At the r2SCAN + transition-state theory level, amorphous indium tin zinc oxide (In:Sn:Zn = 4:1:1 in atomic ratio) with interstitial hydrogen (model 5 (150 atoms/cell)) (remark: a learned potential made the glass; not checked against measurements) shows a ratio of the proton's diffusivity to the deuteron's (at 100 °C) of 2.7, a ratio of the proton's diffusivity to the deuteron's (at 200 °C) of 2.0, a ratio of the proton's diffusivity to the deuteron's (at 300 °C) of 1.7 and a ratio of the proton's diffusivity to the deuteron's (at 400 °C) of 1.6.